Computed values

Ga2In2AuAg3Te8 (P-4)
functional: strained cells' stresses (r2SCAN+rVV10)
longitudinal (P-wave) modulus fed into AMSET: 70 GPa